Calculations on CHOH adsorbed on Ru(10-15) with an O precoverage of 8.9 nm⁻² (1.35 nm² cell) with rev-vdW-DF2 (remark: the search may have missed a lower arrangement of the layer) yield a q_ads (Bader) of 0.24 e, a Δφ on adsorption of -0.28 eV and an ω_max of the adsorbate (harmonic) of 2954 1/cm.
Calculations on H_ad on Cp/Ir(111) with a Cp surface density of 2.5 nm⁻² (1.61 nm² cell) with rev-vdW-DF2 yield a q_ads (Bader) of -0.12 e, a Δφ on adsorption of 0.01 eV and an ω_max of the adsorbate (harmonic) of 2069 1/cm.